[phonons at Γ and the response to a field (r2SCAN+rVV10)] Ag₂ZnSnTe₄ in I4̄, no. 82: static permittivity, as AMSET was given it = 13.3, polar phonon's effective energy = 20 meV
[r2SCAN] ZrTi₂C in Cmmm, no. 65: net magnetic moment = 0.00 μB per atom
[r2SCAN+U] SrNd₃Ni₂O₈ in Amm2, no. 38 (remark: 4f moments left out; the magnetic order is undecided): net magnetic moment = 0.00 μB per atom
[r2SCAN] orthorhombic SrGe₂, (100) surface: surface energy = 0.54 J/m²
[r2SCAN] Sc₅AsS₄ in Immm, no. 71: spread of the superconducting gap over the Fermi surface in r2SCAN, with any correction for spin-orbit coupling = 73 %, London penetration depth without defects in r2SCAN, with any correction for spin-orbit coupling = 47 nm, coherence length without defects in r2SCAN, with any correction for spin-orbit coupling = 143 nm, product of λ and the phonons' mean square energy in r2SCAN, with any correction for spin-orbit coupling = 278 meV², logarithmic mean energy of the phonons that couple in r2SCAN, with any correction for spin-orbit coupling = 17.8 meV, thermodynamic critical field at 0 K = 38 mT
[r2SCAN+rVV10] Y₃N₂ in R3̄m, no. 166, (011̄5) surface: work function = 2.65 eV
[r2SCAN] LaMg₄Zn₂ in P4₂/mnm, no. 136: density = 3.87 g/cm³, energy above competing phases = 18 meV/atom, cohesive energy = 2.15 eV/atom, states at Fermi level = 0.46 per eV per atom
[B3LYP] MgZnO₂ in P3m1, no. 156: net magnetic moment = 0.00 μB per atom